Simulation summary

According to HSE06 on r²SCAN geometries, an O atom (bonded to 1 In and 2 Ga; 2.94 Å from the defect) at an O vacancy holding two H (charge 0; as two H on metals; the missing O was bonded to 1 In and 2 Ga; nearest metals Ga at 2.0 Å, Ga at 2.0 Å, In at 2.4 Å, Zn at 2.9 Å and Zn at 3.0 Å) in InGaZnO4 in the amorphous phase (remark: such values missed their lab check; a learned potential made the glass) has a nuclear quadrupole coupling constant C_Q of ¹⁷O of 5.90 MHz.